Compound & Symmetry & Case & expt. & Theory & Result \\
\hline
BiTeF & P3m1 & - & - & r2SCAN & E_f -1.22 eV per atom \\
V2O3 & Pbcn & - & V2O3 (R-3c): density 4.87 g/cm³ (293 K) & r2SCAN+U & density ρ 5.06 g/cm3; E_hull (compound itself excluded from the hull) 45 meV atom⁻¹ \\
tetragonal AlInAg2Te4 & I-4 & light: sun, lifetime: 1, gap: HSE06, bands: semilocal & - & AMSET (on r2SCAN's bands) & electron mobility μn in the solar cell 785.9 cm2/V·s; hole mobility (μh) of the cell's absorber 76.0 cm2/V·s \\
Sr2YBiO6 & Pn-3 & - & - & r2SCAN & E_f -2.64 eV per atom \\
stannite HgCu2SiTe4 & I-42m & - & - & r2SCAN+rVV10 & E_f -0.13 eV per atom \\
orthorhombic Ni8LiSi2 & Immm & - & - & r2SCAN & atomic volume 10.7 Å³/atom \\
cubic MoMg2O4 & Fd-3m & - & - & r2SCAN+U & computed Eg 2.31 eV \\
orthorhombic Co3NiS4 & Pmn2_1 & - & - & r2SCAN+rVV10 & E_f -0.44 eV per atom \\
tetragonal XeBr2 & I4/mmm & - & - & r2SCAN+rVV10 & E_f 0.03 eV per atom \\
tetragonal CaC2 & I4/mmm & - & - & derived from diffusion Monte Carlo on cohesion (with LDA's fixed nodes) and from the RPA on formation and cohesion (on r2SCAN's orbitals) & RPA underestimation of the cohesive energy 0.39 eV per atom \\
orthorhombic ScSi3N5 & Pnma & - & - & r2SCAN & E_f -1.41 eV per atom \\
rhombohedral Zr3CaP4 & R-3m & - & - & r2SCAN & magnetization M 0.00 Bohr magnetons per atom \\
orthorhombic Fe2Zn5Cd2S10 & Pma2 & - & - & r2SCAN+rVV10 & computed Eg 0.61 eV \\
tetragonal SnTl4S3 & P4/ncc & - & - & r2SCAN+rVV10 & computed direct gap Eg^dir 0.67 eV \\
trigonal RhSc2O5 & P-3c1 & - & - & r2SCAN & density ρ 5.14 g/cm3; E_hull (compound itself excluded from the hull) 120 meV atom⁻¹; cohesive energy per atom 6.11 eV per atom; N(EF) 0.16 per eV per atom \\
triclinic NbRbO3 & - & - & - & r2SCAN & magnetization M 0.00 Bohr magnetons per atom \\